First-principles data

* (001) SrTiO3/CaTiO3 perovskite SL, 3:1 cation layers per repeat, no external stress: HSE06 on r2SCAN+rVV10 geometries (remark: not checked against measurements) relative energy ΔE referenced to 0.75 perovskite SrTiO3 and 0.25 perovskite CaTiO3 37.1 meV per formula unit